Simulation summary

ZrTi$_{2}$B$_{4}$C(01$\bar{1}$5) (R$\bar{3}$m, #166) by DFT (r2SCAN) -> E$_{surf}$ 3.06 J/m^2
MgGa$_{2}$O$_{4}$(100) (Pnma, #62) by DFT (r2SCAN) -> E$_{surf}$ 1.25 J/m^2
Fe3Pt (Fm-3m), (331) surface by DFT (r2SCAN) -> E$_{surf}$ 2.20 J/m^2
gamma-MoC (P-6m2), (10-10) surface by DFT (r2SCAN) -> E$_{surf}$ 3.10 J/m^2
La$_{2}$Nb$_{12}$W$_{3}$O$_{37}$(20$\bar{1}$) (C2/m, #12) by DFT (r2SCAN) -> E$_{surf}$ 0.89 J/m^2
(C$_{2}$H$_{6}$)(CH$_{4}$)(HCl)$_{2}$(PCl$_{2}$F) (P$\bar{1}$, #2), (100) surface by r²SCAN+rVV10 -> E$_{surf}$ 0.06 J/m^2
HfZrCu (Fmmm), (101) surface by DFT (r2SCAN) -> E$_{surf}$ 1.86 J/m^2
C40 VSi$_{2}$(10$\bar{1}$1) (P6$_{4}$22, #181) by DFT (r2SCAN) -> E$_{surf}$ 2.14 J/m^2
Ag$_{2}$Mg$_{5}$Cd$_{3}$I$_{18}$(011) (P1, #1) by r²SCAN+rVV10 -> E$_{surf}$ 0.20 J/m^2
rhombohedral GaF$_{3}$(11$\bar{2}$6) by DFT (r2SCAN) -> E$_{surf}$ 0.89 J/m^2
double perovskite Sr$_{2}$YIrO$_{6}$(11$\bar{1}$) (P2$_{1}$/c, #14) by DFT (r2SCAN) (remark: perhaps lowered by a distortion) -> E$_{surf}$ 1.32 J/m^2
3C-SiC(111) (F$\bar{4}$3m, #216) by r²SCAN+rVV10 (remark: may be polar) -> E$_{surf}$ 4.48 J/m^2 [measured: SiC (phase not stated): mean surface energy 2.8 J/m² (ceramic)]
AlAuLi2As2 (I-42d), (112) surface plane by DFT (r2SCAN) -> E$_{surf}$ 0.54 J/m^2
RbAgCdTe$_{2}$(111) (Pnma, #62) by r²SCAN+rVV10 (remark: perhaps lowered by a distortion) -> E$_{surf}$ 0.38 J/m^2
MgGa6Al5Nb3O24 (Cm), (010) surface by DFT (r2SCAN) -> E$_{surf}$ 1.40 J/m^2
Sr$_{2}$Bi$_{2}$ZnTi$_{3}$O$_{12}$(10$\bar{1}$1) (R3, #146) by DFT (r2SCAN) (remark: perhaps lowered by a distortion) -> E$_{surf}$ 0.99 J/m^2
β′-MoO$_{3}$(010) by DFT (r2SCAN) -> E$_{surf}$ 0.29 J/m^2
Li2MgGa (P4/nmm), (101) surface by DFT (r2SCAN) -> E$_{surf}$ 0.79 J/m^2
hexagonal NiSe(10$\bar{1}$1) (P6$_{3}$/mmc, #194) by DFT (r2SCAN) -> E$_{surf}$ 0.70 J/m^2
FeCrO$_{3}$(01$\bar{1}$2) (R32, #155) by r²SCAN+U -> E$_{surf}$ 1.45 J/m^2
IrSn$_{4}$(11$\bar{2}$0) (P3$_{1}$21, #152) by DFT (r2SCAN) -> E$_{surf}$ 0.79 J/m^2
BaY$_{3}$(O$_{2}$)F$_{9}$(10$\bar{1}$2) (P$\bar{6}$m2, #187) by r²SCAN+rVV10 (remark: perhaps lowered by a distortion) -> E$_{surf}$ 0.66 J/m^2
ScSbO$_{4}$(101) (P2$_{1}$2$_{1}$2, #18) by DFT (r2SCAN) -> E$_{surf}$ 1.64 J/m^2
RuN$_{3}$F$_{2}$(10$\bar{1}$) (C2/m, #12) by r²SCAN+rVV10 -> E$_{surf}$ 0.13 J/m^2